r2SCAN meta-GGA predicts that Y<sub>6</sub>CO<sub>2</sub>N<sub>3</sub> (space group No. 12) (remark: metallic, and in good metals electrons carry most of the heat) has a Pugh's ratio B/G of 1.36, a longitudinal sound velocity of 7.34 km/s, a transverse acoustic velocity of 4.48 km/s, a Debye-averaged speed of sound of 4.94 km/s, a T<sub>D</sub> of 601 K and a minimum lattice contribution to the thermal conductivity of 1.5 W m-1 K-1.